Calculated properties

compound, space group, system, functional, remark, result, experiment
(110)-oriented zinc-blende ZnTe surface, -, thickness t = 19.7 Å, HSE06@PBE, -, electron affinity 3.5 eV, "ZnTe (zincblende, F-43m): electron affinity 3.53 eV (300 K)"
SnGe, Imm2, "P substituting for Ge (site 3 of 5), 1 in 15", DFT (PBE), doubtful: it relaxed to a cell whose proportions differ from the given one's by over 8%, substitution energy 0.3 eV, -
(010)-oriented orthorhombic Sr₃P₄ surface, "Fdd2, no. 43", thickness t = 8.6 Å, PET-OMat-S (machine-learned potential), -, surface energy 0.5 J/m², -
ordered Hf₀.₅Ti₀.₅O₂, -, "thin film exposing the (100) face, about 12 Å thick, orientation given in the ordered crystal's axes, with tellurium in place of the outermost oxygen", HSEsol, -, ionization energy 5.4 eV, -
hexagonal RbPb₂AsBr₂, "P-6m2, no. 187", -, optB88-vdW, doubtful: the gap is so narrow that the bands may be inverted, hole mass (harmonic mean over directions) 0.401 m_e, -
(11-20)-oriented rhombohedral BAlNP surface, "R3m, no. 160", thickness t = 4.7 Å, HSE06@PBE, -, computed smallest direct gap 1.394 eV, -
tetragonal HfSnGe₂O₈, "I-4, no. 82", -, MACE-MPA-0 (machine-learned potential), -, shear modulus (Hill average) 71.79 GPa; Young's modulus (Hill average) 192.1 GPa; elastic constant C11 388.8 GPa; elastic constant C12 162.9 GPa; elastic constant C13 122.1 GPa; elastic constant C33 244.5 GPa, -
(110)-oriented zinc-blende cadmium telluride surface, "F-43m, no. 216", thickness t = 9.3 Å, LAK, doubtful: it includes the strain energy of another functional's geometry, surface energy 0.3 J/m², -
rhombohedral Li₁₆Nb₂N₈O, "R-3, no. 148", "neutral N self-interstitial, 27 atoms per supercell, pure elements as reference", MACE-MPA-0 (machine-learned potential), -, formation energy 1.6 eV, -
Ga3Al4As7, Cm, "neutral As vacancy (site 7 of 7), 42-atom cell", DFT (PBE), -, mean outward shift of the defect site's first shell of neighbours -0.282 Å; largest shift of a host atom 0.404 Å, -
(11-20)-oriented hexagonal PbHCl surface, "P6₃/mmc, no. 194", thickness t = 5.9 Å, r2SCAN meta-GGA, -, computed band gap 1.0 eV, -
(11-20)-oriented hexagonal NbMoN₂ surface, "P6₃/mmc, no. 194", thickness t = 7.2 Å, DFT (PBEsol), -, work function 3.7 eV, -
cubic Hf₃NbN₄, "Pm-3m, no. 221", "Zr atom occupying a Hf lattice site, dopant: Zr, 8.33%", DFT (PBE), -, lattice constant a 4.519 Å; mean distance from the doped site to its 6 nearest neighbours 2.295 Å; change in volume per atom 0.277 %, -
monoclinic ordered GeSe₀.₅Te₀.₅, "P2₁/m, no. 11", "2D sheet, 1 ML", rev-vdW-DF2, -, formation energy -0.1 eV per atom, -
LiZn, -, "thin film exposing the (111) face, ca. 14 Å thick, outermost lithium exchanged for copper", DFT (PBE), doubtful, density of states within about 0.2 eV of the Fermi level 0.328 states/eV per atom, -
(110)-oriented chalcopyrite magnesium silicon nitride surface, -, thickness t = 9.8 Å, SCAN, doubtful: it includes the strain energy of another functional's geometry, surface energy 2.3 J/m², -
(001)-oriented rock-salt hafnium mononitride surface, -, thickness t = 6.8 Å, DFT (PBE), -, mean distance to the nearest neighbour 2.213 Å; distance between the film's outermost nuclei 4.743 Å; shortest distance between two atoms 2.143 Å, -
monoclinic MoPtS₃Se, "Pm, no. 6", "2D sheet, 2-layer", optB88-vdW, doubtful, ionization energy 5.7 eV, -
(110)-oriented CaF2-type cobalt disilicide surface, -, thickness t = 3.8 Å, SevenNet-0 (machine-learned potential), -, surface energy 1.2 J/m², -
rhombohedral Hf₂Ta₂VC₅, "R3m, no. 160", "N atom occupying a C lattice site (site 4 of 5), dopant: N, 20%", WC, -, density of states within about 0.4 eV of the Fermi level 0.306 states/eV per atom, -
rhombohedral SrZrBi₂, "R-3m, no. 166", -, DFT (PBEsol), -, computed band gap 0.0 eV, -
(110)-oriented tetragonal AGS surface, -, thickness t = 8.2 Å, DFT (PBE), -, ionization energy 6.0 eV, -
cubic ScTaRu₂, "Fm-3m, no. 225", -, DFT (PBEsol), -, formation energy -0.6 eV per atom, -
(001)-oriented monoclinic Ge₂Si surface, "C2/c, no. 15", "slab thickness 9.7 Å, H-passivated", HSE06@PBE, -, computed band gap 1.6 eV, -
rhombohedral AgInGe₂O₆, "R-3, no. 148", -, MACE-MPA-0 (machine-learned potential), without LO-TO splitting, highest zone-center phonon 556 cm⁻¹, -
Sn4S5Se3, P3m1, "sheet, 1 layer", PBE+D3(BJ), -, mean distance to the nearest neighbour 2.621 Å; height between the outermost atoms 3.099 Å; lattice constant a 7.451 Å, -
(11-20)-oriented trigonal CdZnSeTe surface, "P3m1, no. 156", thickness t = 6.4 Å, DFT (PBEsol), -, ionization energy 5.6 eV, -
cubic ordered Ge₀.₁₂₅Sn₀.₈₇₅, "P-43m, no. 215", -, DFT (PBE), -, lattice constant a 6.547 Å, -
monoclinic Pt₂NiPd₂, "Cm, no. 8", -, DFT (PBEsol), -, density of states within about 0.4 eV of the Fermi level 1.546 states/eV per atom; spin polarisation near the Fermi level -24.08 %; largest spin moment on one atom 0.781 μB; energy of mixing from Pt2Ni3 and Pt2Pd3 in the C2/m structure 23.06 meV/atom, -
tetragonal Mg₃MnTe₄, "P-4m2, no. 115", "Sb atom occupying a Mn lattice site, site fraction 1/4", DFT (PBE), -, net spin moment of the cell 3.997 μB; largest spin moment on one atom 4.184 μB, -
(100)-oriented tetragonal In₂AlAs₃ surface, "I-4m2, no. 119", thickness t = 6.3 Å, HSE06@PBE, -, ionization energy 5.3 eV, -
(100)-oriented tetragonal VCo₃ surface, "I4/mmm, no. 139", thickness t = 6.9 Å, DFT (PBEsol), doubtful, mean distance to the nearest neighbour 2.396 Å; distance between the film's outermost nuclei 5.208 Å; shortest distance between two atoms 2.353 Å, -